DFT results

[r2SCAN] (0001)-oriented hexagonal InRuMg₂ surface (space group P6₃/mmc, No. 194), 8.3 Å slab: density of states N(E) averaged over approximately EF ± 0.2 eV = 0.568 states/eV per atom
[PBEsol] (100)-oriented tetragonal Sn₂Rh₂Ce surface (space group P4/nmm, No. 129), 4.4 Å slab: density of states N(E) averaged over approximately EF ± 0.2 eV = 0.991 states/eV per atom, maximum site-projected spin moment = 0.000 μB
[PBEsol] (100)-oriented orthorhombic AlAu₂Ba₆ surface (space group Fmmm, No. 69), 8.5 Å slab: density of states N(E) averaged over approximately EF ± 0.2 eV = 1.028 states/eV per atom
[r2SCAN+SOC] (001)-oriented monoclinic MoV₁₀ surface (space group C2/m, No. 12), 5.6 Å slab: density of states N(E) averaged over approximately EF ± 0.2 eV = 1.303 states/eV per atom
[LDA] AgOF (space group C2/m): density of states N(E) averaged over approximately EF ± 0.2 eV = 0.746 states/eV per atom
[LDA] tetragonal AlNiScN (space group P4/nmm, No. 129): density of states N(E) averaged over approximately EF ± 0.2 eV = 0.447 states/eV per atom
[r2SCAN+SOC] (100)-oriented tetragonal Ir₂LaB₂C surface (space group I4/mmm, No. 139), 7.7 Å slab: density of states N(E) averaged over approximately EF ± 0.2 eV = 0.395 states/eV per atom
[HSE12s] (010)-oriented monoclinic La₂C₂O surface (space group C2/c, No. 15), 4.3 Å slab: density of states N(E) averaged over approximately EF ± 0.2 eV = 0.357 states/eV per atom
[HSE06] Ta2VFe (space group P4/mmm), (110) surface, 6.5 Å film: density of states N(E) averaged over approximately EF ± 0.2 eV = 0.585 states/eV per atom, electron spin polarization in an energy window around EF = -7.62 %, maximum site-projected spin moment = 2.613 μB
[r2SCAN] (100)-oriented tetragonal AlNiCoRu surface (space group I-4m2, No. 119), 7.2 Å slab: density of states N(E) averaged over approximately EF ± 0.2 eV = 0.617 states/eV per atom, electron spin polarization in an energy window around EF = -20.77 %, maximum site-projected spin moment = 1.858 μB
[r2SCAN] (010)-oriented monoclinic In₂PdLa₂ surface (space group C2/m, No. 12), 4.0 Å slab: density of states N(E) averaged over approximately EF ± 0.2 eV = 0.978 states/eV per atom
[HSE06] Sb2CrS6 (space group C2/m): density of states N(E) averaged over approximately EF ± 0.2 eV = 0.255 states/eV per atom, electron spin polarization in an energy window around EF = -26.46 %, maximum site-projected spin moment = 2.901 μB
[r2SCAN] Ti2CoGa (space group P4/mmm), (110) surface, 7.8 Å film: density of states N(E) averaged over approximately EF ± 0.2 eV = 0.896 states/eV per atom
[HSE06] (0001)-oriented trigonal AsTe₂ surface (space group P-3m1, No. 164), 10.9 Å slab: density of states N(E) averaged over approximately EF ± 0.2 eV = 0.863 states/eV per atom
[LDA] (110)-oriented tetragonal SnV₂ surface (space group I4/mmm, No. 139), 9.1 Å slab: density of states N(E) averaged over approximately EF ± 0.2 eV = 1.286 states/eV per atom
[HSE06+D3(BJ)] monoclinic TaHf₂S₄Se₂ (space group C2/m, No. 12): density of states N(E) averaged over approximately EF ± 0.2 eV = 0.263 states/eV per atom